[r²SCAN] AgCaF4 in I4/mcm, (110) surface plane (remark: may be polar): surface energy = 0.70 J/m2
[r²SCAN] Y2RuO6 in P212121: volume = 12.6 Å³/atom